Calculated properties

## TaWS2Se2 in P3m1
DFT (LDA) results
average volume per atom: 18.7 Å³ per atom

## zinc-blende BP, under uniaxial strain of -2% in the [110] direction
GFN1-xTB (tight binding) results
strain-induced change in total energy: 5.099 meV atom⁻¹
applied uniaxial stress (σ > 0 for tension): -6.933 GPa

## CdPtBa in #187
DFT-PBE results
heat of formation: -0.56 eV per atom

## Pd2Cd in #227
PET-MAD-S 1.6 (machine-learned potential) results
Hill shear modulus: 27.34 GPa
polycrystalline Young's modulus (Hill): 76.26 GPa
elastic stiffness constant C11: 138.9 GPa
elastic stiffness constant C12: 112.0 GPa
elastic stiffness constant C44: 43.87 GPa
polycrystalline Poisson's ratio ν (Hill average): 0.395

## BiSbSeTe2 in R3m
PBE+D3(BJ) results
average volume per atom: 30.7 Å³ per atom

## PbZrSr2O6 in #25
DFT-PBEsol results
average volume per atom: 14.7 Å³ per atom

## GeBiGaS4 in #119
vdW-DF-cx results
remark: doubtful
average DOS within approximately ±0.2 eV of the Fermi level: 0.093 states/eV per atom

## MoReS3Se in P3m1, +1.5% biaxial strain in the (0001) plane
rev-vdW-DF2 results
average DOS within approximately ±0.2 eV of the Fermi level: 0.477 states/eV per atom

## L10 AuCu in P4/mmm, +2% biaxial strain in the (001) plane
DFT-PBE results
average DOS within approximately ±0.2 eV of the Fermi level: 0.314 states/eV per atom
mean magnitude of the group velocity on the Fermi surface: 11.45 10⁵ m/s

## PtNiGe2 in Pmc21, -1% uniaxial strain along [001]
DFT-PBEsol results
longest Ge bond length in the first coordination shell: 2.904 angstrom
average Poisson strain: 0.392 %

## matlockite (PbFCl)
DFT-PBE results
unit-cell parameter a: 4.143 angstrom
c lattice constant: 7.370 angstrom
crystallographic density D_x: 6.869 g/cm3
average nearest-neighbour interatomic distance: 2.751 angstrom
d_min(F–first shell): 2.566 angstrom
longest F bond length in the first coordination shell: 2.566 angstrom
experiment: a = 4.09, c = 7.21 Å (matlockite), density 7.12 g/cm³ (matlockite, specific gravity)

## CoFeMn2 in #123, under uniaxial strain of -2% in the [001] direction
DFT-PBEsol results
average Poisson strain: 0.750 %

## Al2In2N3Sb in #156, P = 2 GPa
rev-vdW-DF2 results
average volume per atom: 16.3 Å³ per atom

## beta-Nb2N in #162
vdW-DF-cx results
average DOS within approximately ±0.2 eV of the Fermi level: 0.385 states/eV per atom

## Sn2Ba3 in #96, -1.5% [001] uniaxial strain, lateral dimensions fixed
DFT-r2SCAN results
average nearest-neighbour interatomic distance: 3.326 angstrom
d_min(Sn–first shell): 2.965 angstrom
longest Sn bond length in the first coordination shell: 2.965 angstrom

## Hg2O in #224, P = 2 GPa
DFT (LDA) results
average volume per atom: 20.9 Å³ per atom

## GeSiO4 in #187
DFT-PBEsol results
remark: doubtful
hole effective mass (harmonic mean over directions): 1.848 m0

## Sn5Si3 in P-43m
DFT-PBEsol results
average volume per atom: 28.8 Å³ per atom

## HfSiC2 in #186
DFT-PBE results
hole effective mass (harmonic mean over directions): 0.429 m0

## Ru6MoNb in #187
MACE-MPA-0 (machine-learned potential) results
B_0: 289 GPa

## TaLaO4 in #115
DFT-r2SCAN results
heat of formation: -3.15 eV per atom

## Au2O3 in #43
HSE06@PBE results
calculated E_g: 2.45 eV

## BiLa in #225
DFT-PBEsol results
elastic stiffness constant C44: 16.19 GPa

## ZnIn2Te4 in I-4, +1% biaxial strain in the (001) plane
DFT (LDA) results
calculated E_g: 0.84 eV
experiment: unstrained ZnIn2Te4 (I-4): band gap 1.4 eV (indirect, photoconductivity)

## TaVC2 in #123
DFT-r2SCAN results
average DOS within approximately ±0.2 eV of the Fermi level: 0.489 states/eV per atom
mean magnitude of the group velocity on the Fermi surface: 5.342 10⁵ m/s
Hill shear modulus: 228.4 GPa
polycrystalline Young's modulus (Hill): 554.7 GPa
elastic stiffness constant C11: 623.6 GPa
elastic stiffness constant C12: 222.8 GPa

## SnZrSrBaO6 in #216, +2% biaxial strain parallel to (001)
rSCAN results
calculated E_g: 5.07 eV

## Ti2NbCo8Cu in Pmm2
DFT-PBEsol results
average DOS within approximately ±0.4 eV of the Fermi level: 1.345 states/eV per atom

## TiWO4 in #119, -1.5% biaxial strain parallel to (001)
DFT-PBE results
average volume per atom: 10.9 Å³ per atom

## Al2GaScN4 in #6, -0.8% biaxial strain parallel to (001)
mBJ results
remark: doubtful
hole effective mass (harmonic mean over directions): 1.657 m0

## Mn2ScLuO6 in #164
PW91 results
average DOS within approximately ±0.2 eV of the Fermi level: 0.130 states/eV per atom
spin polarization around the Fermi energy: -21.50 %
largest atomic spin magnetic moment: 3.231 Bohr magnetons

## MoNb2Si6 in #71
DFT-PBEsol results
average DOS within approximately ±0.2 eV of the Fermi level: 0.300 states/eV per atom

## ZrPtSi in Pnma, +1.5% biaxial strain in the (001) plane
MACE-MPA-0 (machine-learned potential) results
strain-induced change in total energy: 7.188 meV atom⁻¹
direction-averaged in-plane stress σ_ip (positive for tension): 4.470 GPa